First-principles data

CuAu-ordered InGaSb2 (P-4m2), -1.2% uniaxial strain along [100] by MACE-MPA-0 (machine-learned potential) => strain energy E_s 0.875 meV/atom, longitudinal stress in uniaxial tension (+) or compression (−) -0.706 GPa
GePtS2Se2 (P3m1), +3% biaxial strain in the (0001) plane, other dimensions held by PBE+D3(BJ) => strain energy E_s 19.63 meV/atom, mean in-plane stress σ_∥ (positive = tensile) 5.117 GPa
SnSe2, sheet, +1.2% biaxial strain in its plane by SevenNet-0+D3(BJ) (machine-learned potential) => strain energy E_s 2.163 meV/atom, average in-plane stress (tensile positive) 0.665 N/m
Co4GeSi3 (R3), +1.2% shear strain between [0001] and [11-20] by GFN1-xTB (tight binding) => strain energy E_s 0.433 meV/atom, shear stress component 0.989 GPa
hcp elemental ruthenium (P6_3/mmc), -2.4% (10-10) biaxial strain, out-of-plane dimension fixed by PET-OMat-S (machine-learned potential) => strain energy E_s 38.53 meV/atom, mean in-plane stress σ_∥ (positive = tensile) -20.24 GPa
wurtzite indium mononitride (P6_3mc), +2.4% [0001] uniaxial strain by SevenNet-0 (machine-learned potential) => strain energy E_s 4.455 meV/atom, longitudinal stress in uniaxial tension (+) or compression (−) 3.784 GPa
HfTiO4 (P-421m), +2.25% shear strain between [100] and [001] by GGA-PBE => strain energy E_s 1.974 meV/atom, shear stress component 2.402 GPa
monoclinic Mo1 Se4 W1 (C2/m), -4.5% [010] uniaxial strain by PBE+D3(BJ) => strain energy E_s 26.73 meV/atom, longitudinal stress in uniaxial tension (+) or compression (−) -10.06 GPa
LaGdCuO4 (I4mm), -0.75% biaxial strain in the (001) plane by MACE-MPA-0 (machine-learned potential) => strain energy E_s 1.596 meV/atom, mean in-plane stress σ_∥ (positive = tensile) -2.492 GPa
monoclinic As3 Ga1 In3 Sb1 (Pm), -2.25% (001) biaxial strain, out-of-plane dimension fixed by WC => strain energy E_s 13.22 meV/atom, mean in-plane stress σ_∥ (positive = tensile) -3.228 GPa
tetragonal I1 Na1 Si1 Sr2 (P4mm), -1% [001] uniaxial strain by r²SCAN => strain energy E_s 0.546 meV/atom, longitudinal stress in uniaxial tension (+) or compression (−) -0.270 GPa
tetragonal Ba2 O6 Ti1 Zr1 (P4/mmm), ε_biax = -1% in the (001) plane by rigid-ion Morse (force field) => strain energy E_s 3.011 meV/atom, mean in-plane stress σ_∥ (positive = tensile) -3.575 GPa
rhombohedral O6 Pb1 Re2 (R-3m), -2.4% [0001] uniaxial strain by PET-MAD-S 1.6 (machine-learned potential) => strain energy E_s 9.343 meV/atom, longitudinal stress in uniaxial tension (+) or compression (−) -9.673 GPa
ZrWTe8 (P422), -1% biaxial strain in the (110) plane by PET-MAD-S 1.6 (machine-learned potential) => strain energy E_s 1.211 meV/atom, mean in-plane stress σ_∥ (positive = tensile) -0.675 GPa
cubic Cd1 Li3 (Fm-3m), -1.5% [111] uniaxial strain by LDA => strain energy E_s 0.621 meV/atom, longitudinal stress in uniaxial tension (+) or compression (−) -0.924 GPa
monoclinic La3 O6 Y1 (Cm), +2% (001) biaxial strain, out-of-plane dimension fixed by PET-OMat-S (machine-learned potential) => strain energy E_s 10.88 meV/atom, mean in-plane stress σ_∥ (positive = tensile) 5.192 GPa
tetragonal Cr1 La2 O6 (I-42m), -1.5% (001) biaxial strain, out-of-plane dimension fixed by WC => strain energy E_s 5.051 meV/atom, mean in-plane stress σ_∥ (positive = tensile) -3.575 GPa
LiLaV2O7 (I-4m2), +1% uniaxial strain along [110] by PET-OMat-S (machine-learned potential) => strain energy E_s 0.725 meV/atom, longitudinal stress in uniaxial tension (+) or compression (−) 1.822 GPa
tetragonal lead zirconate titanate 50/50 (I4mm), ε_biax = -0.8% in the (001) plane by PET-MAD-S 1.6 (machine-learned potential) => strain energy E_s 1.125 meV/atom, mean in-plane stress σ_∥ (positive = tensile) -1.633 GPa
rhombohedral Mn1 Ni6 O8 (R-3m), ε_biax = +0.5% in the (0001) plane by GGA-PBE (remark: doubtful) => strain energy E_s 0.306 meV/atom
BiSbSTe2, sheet, +4.5% biaxial strain in its plane by r²SCAN => strain energy E_s 30.53 meV/atom, average in-plane stress (tensile positive) 3.372 N/m
cubic magnesium scandium sulfide (Fd-3m), +3% (001) biaxial strain, out-of-plane dimension fixed by PET-OMat-S (machine-learned potential) => strain energy E_s 17.22 meV/atom, mean in-plane stress σ_∥ (positive = tensile) 3.960 GPa
orthorhombic Mo1 N2 Ti3 (Imm2), ε_biax = -3% in the (100) plane by GGA-PBEsol => strain energy E_s 21.35 meV/atom, mean in-plane stress σ_∥ (positive = tensile) -9.521 GPa
orthorhombic BST 50/50 (Amm2), -1.5% [001] uniaxial strain by PET-MAD-S 1.6 (machine-learned potential) => strain energy E_s 1.060 meV/atom, longitudinal stress in uniaxial tension (+) or compression (−) -1.943 GPa
rhombohedral Al1 In1 N4 Sc2 (R3m), ε_biax = +1% in the (0001) plane by PET-MAD-S 1.6 (machine-learned potential) => strain energy E_s 3.367 meV/atom, mean in-plane stress σ_∥ (positive = tensile) 4.917 GPa
tetragonal Al6 Cu1 Pt2 (I4/mmm), ε_biax = +0.75% in the (001) plane by MACE-MPA-0 (machine-learned potential) => strain energy E_s 0.744 meV/atom, mean in-plane stress σ_∥ (positive = tensile) 0.941 GPa
tetragonal Ca1 Cu2 O4 (I4_1/a), ε_biax = -4.5% in the (001) plane by GGA-PBEsol => strain energy E_s 30.93 meV/atom, mean in-plane stress σ_∥ (positive = tensile) -10.43 GPa
tetragonal Cu9 Ni1 Pt2 (P4/mmm), +1.2% [001]/[100] shear strain by PET-OMAD-S (machine-learned potential) => strain energy E_s 0.488 meV/atom, shear stress component 1.093 GPa
cubic Ag1 Cs2 F6 Y1 (Fm-3m), ε_biax = +4.5% in the (110) plane by GGA-PBE => strain energy E_s 10.49 meV/atom, mean in-plane stress σ_∥ (positive = tensile) 1.732 GPa
Co2GeSi (P21), +2% biaxial strain in the (001) plane by GGA-PBEsol => strain energy E_s 9.382 meV/atom, mean in-plane stress σ_∥ (positive = tensile) 6.538 GPa
trigonal Ba2 S6 Ti1 V1 (P-3m1), +1.5% (11-20) biaxial strain, out-of-plane dimension fixed by LDA => strain energy E_s 4.198 meV/atom, mean in-plane stress σ_∥ (positive = tensile) 2.155 GPa
trigonal Fe1 Li1 S2 (P-3m1), +3.6% [0001]/[1-100] shear strain by MACE-MPA-0 (machine-learned potential) => strain energy E_s 1.862 meV/atom, shear stress component 1.115 GPa